Calculated properties

Compound  Symmetry  System  Method  Remark  Result
amorphous indium zinc oxide with an atomic In:Zn ratio of 1:5  -  O atom (bonded to 4 Zn; 3.31 Å from the defect) at an O vacancy (charge 0; the missing O was bonded to 1 In and 3 Zn; nearest metals In at 2.1 Å, Zn at 2.2 Å, Zn at 2.5 Å, Zn at 2.7 Å and Zn at 3.1 Å)  r2SCAN  not checked against measurements; a learned potential made the glass; it may ionize in a larger cell; with the core hole its sign may differ  ΔE<sub>B</sub>(O 1s, initial state) with respect to the pristine-film O average 0.81 eV; initial-state oxygen 1s core-electron binding energy minus that of the same atom without the defect 0.27 eV
amorphous In-Ga oxide (In:Ga = 1:5)  -  Ga atom (bonded to 5 O; 3.21 Å from the defect) at an O vacancy (charge +2; the missing O was bonded to 3 Ga; nearest metals Ga at 1.8 Å, Ga at 2.0 Å, Ga at 2.3 Å, Ga at 2.5 Å and Ga at 3.2 Å)  r2SCAN  such values missed their lab check; a learned potential made the glass; includes a lasting rearrangement of the glass  quadrupole interaction constant C_Q of the ⁷¹Ga nucleus 27.0 MHz; η (EFG) 0.35
GaN  -  B replacing Ga  r2SCAN with HSE06 band edges  a charge may not be stable  upper limit of the stable charge-state range 1 e; lowest thermodynamically stable charge state 0.00 e
monoclinic HfO2  P21/c  Ba on Hf's site next to interstitial H, charge 0, spin 1/2, about C1 symmetry, nucleus: O with 3 Hf at 2.05 to 2.12 Å, 2.65 Å from the atom with the most spin  HSE06  this charge is never the stable one  atomic p spin population ρ<sub>p</sub> (PAW sphere) 0.021 electrons